Simulation summary

formula & symmetry & functional & calculated least direct gap [eV] & calculated band gap with spin-orbit coupling [eV] \\
\hline
monoclinic I1 Pb1 Te4 Tl3 Zr1 & No. 14 & DFT-HSE06 & 0.98 & 0.58 \\